Calculated properties

At the spin-polarised G₀W₀@HSE06 (with PBE+U's spin-orbit coupling added) level, tetragonal CdCrF4 [No. 140] (start: HSE06) shows an E_g (HSE06+G0W0+SOC) of 4.46 eV, a CBM spin splitting (G0W0+SOC, HSE06 starting point) of 0.09 eV and an onset of unoccupied d states measured from E_C (G0W0+SOC, HSE06 starting point) of 2.50 eV.

According to spin-polarised G₀W₀@HSE06 (with PBE+U's spin-orbit coupling added), cubic perovskite AgCoF3 (start: HSE06) has an E_g (HSE06+G0W0+SOC) of 3.61 eV and a CBM spin splitting (G0W0+SOC, HSE06 starting point) of 0.00 eV.

According to spin-polarised G₀W₀@HSE06 (with PBE+U's spin-orbit coupling added), orthorhombic CoFe3Al2O8 [No. 44] (start: HSE06) has an E_g (HSE06+G0W0+SOC) of 1.96 eV, a CBM spin splitting (G0W0+SOC, HSE06 starting point) of 1.73 eV and an onset of unoccupied d states measured from E_C (G0W0+SOC, HSE06 starting point) of 0.00 eV.